DFT results

transition-state theory on optB88-vdW//r²SCAN+rVV10 predicts that the reaction C6H5S* + H2O → PhSH + OH* at a full inhibitor layer of benzenethiol (bound by PhSH + NH2* → C6H5S* + NH3; 3.4 per nm²) on a-Si₃N₄ surface bearing 4.3 NH₂ groups and 4.3 NH groups per nm² (lateral cell area 1.16 nm², under 10 Pa of gas) (remark: r2SCAN+rVV10 missed its lab check on layers' densities and losses; its edge-sharing tetrahedra may be unusually reactive; one patch of a glass that a learned potential made; the slab has a lower form) has an Arrhenius activation energy for reaction from the adsorbed state (250 °C) of 1.05 eV, a log10 of the forward rate constant from the adsorbed state (s⁻¹) at 250 °C of 2.3, a lg(k_rev/s⁻¹), T = 250 °C of -3.4, an Arrhenius activation energy for product desorption into the gas phase at 250 °C of 0.73 eV, a log10 of the desorption rate constant of the gaseous product in s⁻¹ at 250 °C of 10.0 and a log10 of the reactive sticking coefficient at 250 °C of -11.7.
transition-state theory on rev-vdW-DF2//r²SCAN+rVV10 predicts that the reaction [C4H9S]* + MoOF4 → F* + [C4H9S]MoOF3* at a full inhibitor layer of butanethiol (bound by BuSH → C4H9S* + ½ H2; 5.9 per nm²), less one molecule per cell, on Mo(110) (clean surface) (lateral cell area 1.54 nm², under 10 Pa of gas) (remark: not checked against measurements; a structure isn't fully relaxed; from a constrained structure, not a true saddle; its electronic state is in doubt; the adsorbed precursor is ionized, so this holds only at about one per cell; the top may be a constrained point on the way into the layer; with estimated vibrations) has an Arrhenius activation energy for reaction from the adsorbed state (400 °C) of 0.18 eV and a log10 of the forward rate constant from the adsorbed state (s⁻¹) at 400 °C of 10.8.
transition-state theory on rev-vdW-DF2//r²SCAN+rVV10 predicts that the reaction C2H5O* + H2 → C2H6O + H* at a full inhibitor layer of iodoethane (bound by EtI + H* → C2H5* + HI; 4.5 per nm²) on a-Al₂O₃ slab with 7.2 surface OH per nm² (lateral cell area 1.11 nm², under 10 Pa of gas) (remark: r2SCAN+rVV10 missed its lab check on layers' densities and losses; a lower path may exist; one patch of a glass that a learned potential made; the slab has a lower form) has an Arrhenius activation energy for reaction from the adsorbed state (250 °C) of 1.67 eV, a log10 of the forward rate constant from the adsorbed state (s⁻¹) at 250 °C of -6.1, a lg(k_rev/s⁻¹), T = 250 °C of 12.7 and a log10 of the reactive sticking coefficient at 250 °C of -19.1.
transition-state theory on rev-vdW-DF2//r²SCAN+rVV10 gives the reaction O-H* + Ru(EtCp)2 → O-Ru(EtCp)* + EtCpH (Ru(EtCp)2 = bis(ethylcyclopentadienyl)ruthenium) at a full inhibitor layer of bis(dimethylamino)dimethylsilane (bound by SiMe2(NMe2)2 + H* → SiC4H12N* + C2H7N; 2.0 per nm²), less one molecule per cell, on a-TiO₂ slab with 4.1 surface OH per nm² (lateral cell area 1.46 nm², under 10 Pa of gas) (remark: not checked against measurements; from a constrained structure, not a true saddle; one patch of a glass that a learned potential made; with estimated vibrations) an Arrhenius activation energy for reaction from the adsorbed state (250 °C) of 1.17 eV, a log10 of the forward rate constant from the adsorbed state (s⁻¹) at 250 °C of 1.5, a lg(k_rev/s⁻¹), T = 250 °C of 11.7 and a log10 of the reactive sticking coefficient at 250 °C of -15.8.
transition-state theory on r²SCAN+rVV10 predicts that the reaction [C6H6N]* + HfCp2Cl2 → Cl* + [C6H6N]Hf(C5H5)2Cl (HfCp2Cl2 = dichlorobis(cyclopentadienyl)hafnium) at a full inhibitor layer of aniline (bound by aniline → C6H6N* + ½ H2; 5.4 per nm²), less one molecule per cell, on bare Cu(111) (1.48 nm² cell, gas at 10 Pa) (remark: not checked against measurements; a surface atom is drawn up, over an unknown barrier; an inhibitor lifts off the surface, over an unknown barrier; an unconfirmed saddle; with estimated vibrations) has an Arrhenius activation energy for reaction from the adsorbed state (250 °C) of 2.37 eV, a base-10 logarithm of the Arrhenius A factor for reaction from the adsorbed precursor state in s⁻¹ at 250 °C of 12.6, a log10 of the forward rate constant from the adsorbed state (s⁻¹) at 250 °C of -10.2, a lg(k_rev/s⁻¹), T = 250 °C of 6.7 and a log10 of the reactive sticking coefficient at 250 °C of -22.7.
transition-state theory on r²SCAN+rVV10 gives the reaction Mo(MeCp)(CO)2(NO) → Mo(MeCp)(CO)(NO)* + CO* (Mo(MeCp)(CO)2(NO) = dicarbonyl(methylcyclopentadienyl)(nitrosyl)molybdenum) on Ru(0001) (clean surface) (lateral cell area 1.01 nm², under 10 Pa of gas) (remark: this method missed its lab check on sticking probabilities; a structure isn't fully relaxed) an Arrhenius activation energy for reaction from the adsorbed state (250 °C) of 0.51 eV, a base-10 logarithm of the Arrhenius A factor for reaction from the adsorbed precursor state in s⁻¹ at 250 °C of 13.6, a log10 of the forward rate constant from the adsorbed state (s⁻¹) at 250 °C of 8.7, a lg(k_rev/s⁻¹), T = 250 °C of 3.1 and a log10 of the reactive sticking coefficient at 250 °C of 0.0.
transition-state theory on rev-vdW-DF2//r²SCAN+rVV10 predicts that the reaction [C7H7N]H* + HfCl4 → [C7H7N]HfCl3* + HCl at a full inhibitor layer of p-toluidine (bound by toluidine → C7H8N* + ½ H2; 2.0 per nm²) on W(110) (clean surface) (lateral cell area 1.48 nm², under 10 Pa of gas) (remark: not checked against measurements; with estimated vibrations) has an Arrhenius activation energy for reaction from the adsorbed state (250 °C) of 1.70 eV, a log10 of the forward rate constant from the adsorbed state (s⁻¹) at 250 °C of -3.3, a lg(k_rev/s⁻¹), T = 250 °C of 11.5 and a log10 of the reactive sticking coefficient at 250 °C of -11.1.
transition-state theory on rev-vdW-DF2//r²SCAN+rVV10 predicts that the reaction O-H* + Ru(EtCp)(NC4H4) → O-Ru(EtCp)* + pyrrole (Ru(EtCp)(NC4H4) = (ethylcyclopentadienyl)(pyrrolyl)ruthenium) at a full inhibitor layer of bis(dimethylamino)dimethylsilane (bound by SiMe2(NMe2)2 + H* → SiC4H12N* + C2H7N; 0.7 per nm²) on methylated a-SiO₂ (SiOCH model) with 2.8 Si-CH₃ and 1.4 OH per nm² (lateral cell area 1.45 nm², under 10 Pa of gas) (remark: not checked against measurements; from a constrained structure, not a true saddle; one patch of a glass that a learned potential made; the slab may have a lower form; the true top may be higher; with estimated vibrations) has an Arrhenius activation energy for reaction from the adsorbed state (250 °C) of 1.22 eV, a log10 of the forward rate constant from the adsorbed state (s⁻¹) at 250 °C of 0.1, a lg(k_rev/s⁻¹), T = 250 °C of 11.9 and a log10 of the reactive sticking coefficient at 250 °C of -14.0.
transition-state theory on optB88-vdW//r²SCAN+rVV10 gives the reaction O-H* + MoCl5 → O-MoCl4* + HCl on amorphous WO₃, OH coverage 4.1 nm⁻² (native WOx model) (lateral cell area 1.46 nm², under 10 Pa of gas) (remark: r2SCAN+rVV10 missed its lab check on sticking probabilities; a lower path may exist; one patch of a glass that a learned potential made) an Arrhenius activation energy for reaction from the adsorbed state (250 °C) of 1.03 eV, a log10 of the forward rate constant from the adsorbed state (s⁻¹) at 250 °C of 3.9, a lg(k_rev/s⁻¹), T = 250 °C of 12.1 and a log10 of the reactive sticking coefficient at 250 °C of -1.9.
transition-state theory on HSE06-D3(BJ)//r²SCAN+rVV10 predicts that the reaction C6H6N* + H2 → aniline + H* at a full inhibitor layer of aniline (bound by aniline + OH* → C6H6N* + H2O; 4.2 per nm²) on amorphous HfO2 with 6.7 OH per nm² (1.19 nm² cell, gas at 10 Pa) (remark: r2SCAN+rVV10 missed its lab check on layers' densities and losses; a lower path may exist; one patch of a glass that a learned potential made) has an Arrhenius activation energy for reaction from the adsorbed state (250 °C) of 0.99 eV, a log10 of the forward rate constant from the adsorbed state (s⁻¹) at 250 °C of 2.2, a lg(k_rev/s⁻¹), T = 250 °C of 12.8 and a log10 of the reactive sticking coefficient at 250 °C of -13.1.
transition-state theory on rev-vdW-DF2//r²SCAN+rVV10 gives the reaction O-H* + butanal → O-(butanal·H)* on TiN(111) ending in a complete oxygen layer at the would-be nitrogen sites, with every third O atom bonded to H (lateral cell area 0.93 nm², under 10 Pa of gas) (remark: this method missed its lab check on sticking probabilities) an Arrhenius activation energy for reaction from the adsorbed state (250 °C) of 0.32 eV, a log10 of the forward rate constant from the adsorbed state (s⁻¹) at 250 °C of 8.5, a lg(k_rev/s⁻¹), T = 250 °C of 10.5 and a log₁₀ of the forward reaction rate per surface site (s⁻¹) at 250 °C, back reaction ignored of 1.3.
transition-state theory on optB88-vdW//r²SCAN+rVV10 predicts that the reaction Ru(EtCp)2 → C14H17Ru* + H* (by C-H scission; Ru(EtCp)2 = bis(ethylcyclopentadienyl)ruthenium) at a full inhibitor layer of butylphosphonic acid (bound by BuPO3H2 + OH* → PC4H10O3* + H2O; 5.6 per nm²), less one molecule per cell, on Cu2O(100) with 5.6 bridging OH per nm² (a model of copper's native oxide) (1.43 nm² cell, gas at 10 Pa) (remark: not checked against measurements; a surface atom is drawn up, over an unknown barrier; from a constrained structure, not a true saddle; the reference layer relaxed to a lower form; with estimated vibrations) has an Arrhenius activation energy for reaction from the adsorbed state (250 °C) of 3.41 eV, a log10 of the forward rate constant from the adsorbed state (s⁻¹) at 250 °C of -18.8 and a log10 of the reactive sticking coefficient at 250 °C of -28.7.